Simulation summary

RhIrPd$_{2}$ in R3m by DFT (r2SCAN) => closest Rh–Ir contact distance 2.65 Å, nearest-neighbour spacing d(Pd–Pd) 2.73 Å
CaPuIrO$_{6}$ in P$\bar{3}$1c by DFT (r2SCAN) => closest Ir–O contact distance 1.97 Å, closest Pu–O contact distance 2.11 Å, closest Ca–O contact distance 2.36 Å
Cs$_{2}$Sc$_{2}$ZrSe$_{6}$ in C2/m by r2SCAN+rVV10 => closest Zr–Se contact distance 2.70 Å, closest Sc–Se contact distance 2.71 Å, closest Cs–Se contact distance 3.53 Å
NiCo$_{3}$Se$_{8}$ in C2/m by r2SCAN+rVV10 => closest Co–Se contact distance 2.35 Å, closest Ni–Se contact distance 2.37 Å
Mn$_{2}$NiSb$_{6}$ in P$\bar{3}$1m by DFT (r2SCAN) => closest Ni–Sb contact distance 2.61 Å, closest Mn–Sb contact distance 2.68 Å
Pb$_{2}$CeS$_{4}$ in Pbam by r2SCAN+rVV10 => closest Ce–S contact distance 2.70 Å, closest Pb–S contact distance 2.86 Å
HfMnAl$_{2}$ in Cmcm by DFT (r2SCAN) => closest Mn–Al contact distance 2.52 Å, closest Hf–Mn contact distance 2.77 Å
C17H18O in P-1 by r2SCAN+rVV10 => closest C–H contact distance 1.08 Å, closest C–O contact distance 1.22 Å, nearest-neighbour spacing d(C–C) 1.39 Å
La$_{6}$Sb$_{3}$Se$_{2}$S in C2/m by r2SCAN+rVV10 => closest La–S contact distance 3.03 Å, closest La–Se contact distance 3.10 Å, closest La–Sb contact distance 3.17 Å
KTeS3 in P-1 by r2SCAN+rVV10 => nearest-neighbour spacing d(S–S) 2.10 Å, closest Te–S contact distance 2.32 Å, closest K–S contact distance 3.14 Å
MgIr$_{2}$Ga$_{3}$ in Cmmm by DFT (r2SCAN) => closest Ir–Ga contact distance 2.53 Å, closest Mg–Ir contact distance 2.75 Å
ordered HgI$_{1.5}$Cl$_{0.5}$ in Pmm2 by r2SCAN+rVV10 => closest Hg–Cl contact distance 2.57 Å, closest Hg–I contact distance 2.79 Å
Ag$_{2}$PO$_{4}$ in Fddd by DFT (r2SCAN) => closest P–O contact distance 1.55 Å, closest Ag–O contact distance 2.19 Å
CaLa2MgNi in P4/mmm by DFT (r2SCAN) => closest Mg–Ni contact distance 2.63 Å, closest La–Ni contact distance 2.73 Å, closest Ca–La contact distance 3.79 Å
BaSr$_{3}$Ca$_{2}$Mo$_{2}$O$_{12}$ in R3m by DFT (r2SCAN) => closest Mo–O contact distance 1.90 Å, closest Ca–O contact distance 2.21 Å, closest Sr–O contact distance 2.72 Å, closest Ba–O contact distance 2.92 Å
Fe$_{7}$Ni in Im$\bar{3}$m by DFT (r2SCAN) => nearest-neighbour spacing d(Fe–Fe) 2.47 Å, closest Fe–Ni contact distance 2.47 Å